Calculated properties

Formula & Space group & Case & Functional & Result \\
\hline
Sc$_{3}$PtSi$_{3}$(101) & Pnma & Pt-terminated, with Si and Sc beneath & r²SCAN & Δz of surface Pt (positive away from the slab center) -0.62 Å \\
BaPt$_{3}$(0001) & R-3m & terminated by a half layer of Ba, with Pt beneath & r²SCAN & Δz of surface Ba (positive away from the slab center) -0.43 Å \\
Mg$_{8}$Ga(301) & I4/mmm & Mg$_{8}$Ga-terminated, with Mg$_{8}$Ga beneath & r²SCAN & Δz of surface Mg (positive away from the slab center) 0.06 Å; Δz of surface Ga (positive away from the slab center) -0.14 Å \\
Sr$_{2}$Bi$_{2}$O$_{2}$Se$_{3}$(001) & C2/m & terminated by a half layer of Se, with Bi beneath & r²SCAN & Δz of surface Se (positive away from the slab center) -0.03 Å \\
Na3CoO3 & P-1 & (100) surface, ending in Na over Na and 2 O & r2SCAN+U & Δz of surface Na (positive away from the slab center) -0.19 Å \\
Y$_{5}$Sb$_{4}$S(100) & I4/m & terminated by a half layer of YS, with YSb beneath & r2SCAN+rVV10 & Δz of surface Y (positive away from the slab center) -0.26 Å; Δz of surface S (positive away from the slab center) -0.17 Å \\
BiMnO(PO$_{4}$) & P2$_{1}$/c & (010) face, O-terminated, with O beneath & r2SCAN+U & Δz of surface O (positive away from the slab center) -0.45 Å \\
Ti$_{2}$Rh(001) & I4/mmm & terminated by a half layer of Rh, with Ti beneath & r²SCAN & Δz of surface Rh (positive away from the slab center) -0.28 Å \\
Ti4AlBi2 & I4/mcm & (110) surface, ending in half a plane of Bi over 2 Ti & r²SCAN & Δz of surface Bi (positive away from the slab center) 0.00 Å \\
ordered GeTe$_{0.25}$Se$_{0.75}$(110) & Pmn2$_{1}$ & terminated by a half layer of Te, with Ge beneath & r2SCAN+rVV10 & Δz of surface Te (positive away from the slab center) 0.09 Å \\
Au2TiAl & Fm-3m & (110) surface, ending in Au2TiAl over Au2TiAl & r²SCAN & Δz of surface Au (positive away from the slab center) 0.02 Å; Δz of surface Ti (positive away from the slab center) -0.07 Å; Δz of surface Al (positive away from the slab center) -0.08 Å \\
ordered Cd$_{0.75}$Zn$_{0.25}$O(010) & Pmn2$_{1}$ & Cd$_{2}$O$_{2}$-terminated, with CdZnO beneath & r²SCAN & Δz of surface O (positive away from the slab center) -0.01 Å; Δz of surface Cd (positive away from the slab center) -0.32 Å \\